Computed values

formula	method	remark	result
F-43m BeS(110) on P-3m1 La2O3(0001)	r2SCAN+rVV10	-	W_sep 1.31 J m-2; shortest interfacial contact distance 1.57 angstrom; interfacial dipole energy 2.12 eV
tetragonal TaP(103) on top of tetragonal NbP(103)	r2SCAN+rVV10	-	W_sep 2.68 J m-2; shortest interfacial contact distance 2.54 angstrom; interfacial contact potential -0.0182 eV
hexagonal Tl(101̄0)/orthorhombic Bi₂SiO₅(100) interface	r2SCAN+rVV10 with HSE06 band edges	this method failed a lab check: a barrier's change between two metals on one substrate	n-type Schottky barrier 0.912 eV; p-type Schottky barrier 2.83 eV
P63/m AcCl3(10-11) on Fd-3m Si(100)	r2SCAN+rVV10	-	W_sep 0.531 J m-2; shortest interfacial contact distance 2.28 angstrom; interfacial dipole energy -0.195 eV